compound; symmetry; system; functional; remark; result
ordered GaP0.5As0.5; Pca21; (100) surface plane, d_slab = 10.2 Å; DFT-r2SCAN; -; ionization potential 5.22 eV
Ta2WTiC4; I-4m2; -; DFT-PBEsol; -; bulk modulus 340 GPa
HfTaCN; P3m1; -; DFT-PBEsol; -; volume 11.2 Å³ per atom
ordered ZnS0.25Te0.75; I-42m; -; PBEsol+D3; doubtful: it includes the strain energy of another functional's geometry; formation energy -0.31 eV per atom
Mg4TiPt5; P4/mmm; (110) surface plane, d_slab = 6.2 Å; DFT-r2SCAN; -; surface energy 1.54 J/m²
Ca3PdAg2; P4/mmm; Ni substituting for Pd, 1 in 4; AM05; doubtful: it includes the strain energy of another functional's geometry; substitution energy 1.95 eV
HfSeH2; R-3m; atomically thin sheet, 2 ML; rev-vdW-DF2; -; mean electron effective mass 0.66 electron masses
AuCu2Zn; Pmm2; (110) surface plane, d_slab = 10.8 Å; r2SCAN+SOC; -; surface energy 1.18 J/m²
ordered Mg0.4Cd0.2Zn0.4Se; I-4m2; (100) surface plane, d_slab = 4.1 Å; PET-OMat-S (machine-learned potential); -; surface energy 0.28 J/m²
LiLa2RuO6; C2/m; Re substituting for Ru, 1 in 4; DFT-HSE06; not the ground state; "theoretical widest gap near the Fermi level 0.541 eV; net spin moment of the cell 7 μB; largest spin moment on one atom 1.821 μB"
Zn3Mo2O9; P21/m; substitutional vanadium impurity at the Zn site (site 2 of 3), substitution level 1/6; DFT-r2SCAN; doubtful: two programs disagree under PBEsol; largest spin moment on one atom 2.276 μB
BaLaSb; I4/mmm; -; DFT-HSE06; -; theoretical band gap 0.00 eV
In8Al; -; (100)-oriented film, t ≈ 10 Å, outermost In atoms replaced with Pb; optB88-vdW; -; theoretical band gap 0.00 eV
CaBi2F8; -; (100)-oriented film, about 8 Å thick, orientation given in the ordered crystal's axes, with hydrogen in place of the outermost fluorine; DFT (LDA); -; ionization potential 5.83 eV
Ca3Zn2Ge4; C2/m; (010) surface plane, d_slab = 6.3 Å; PET-OMAD-S (machine-learned potential); -; surface energy 0.87 J/m²
Li2RaGeSe4; I-42m; (100) surface, 7.0 Å film; MS0; -; electron affinity 3.39 eV